Calculated properties

We ran DFT (PBEsol) on La2Rh (R-3m) (remark: doubtful) and found that its lattice parameter c is 17.13 Å. When T′-phase lanthanum cuprate (+1.6% biaxial strain in the (100) plane) is calculated with DFT (r2SCAN), the lattice parameter c is 12.80 Å, the mass density is 6.587 g cm⁻³, the ⟨d$_{NN}$⟩ is 2.208 Å, the minimum first-shell distance around O is 1.969 Å, the longest O bond length in the first coordination shell is 2.388 Å and the (100) out-of-plane strain is -1.378 %. In the lab, unstrained La2CuO4 (Cmce) shows a density of 7.03 g/cm³ (single crystal, annealed in N2). In the lab, unstrained La2CuO4 (tetragonal, I4/mmm) shows a = 3.81, c = 13.18 Å. We ran DFT (PBEsol) on ordered Cs$_{0.5}$Rb$_{0.5}$Br$_{0.5}$I$_{0.5}$ (P4/mmm, #123) (-3% uniaxial strain along [100]) and found that its lattice parameter c is 7.206 Å, its mass density is 3.668 g cm⁻³, its ⟨d$_{NN}$⟩ is 3.603 Å, its minimum first-shell distance around Cs is 3.603 Å, its longest Cs bond length in the first coordination shell is 3.657 Å and its average lateral strain is 1.094 %. When Sr$_{2}$NiPd (P6$_{3}$/mmc, #194) is calculated with DFT (r2SCAN) (remark: doubtful: two programs disagree under PBEsol), the lattice parameter c is 15.90 Å.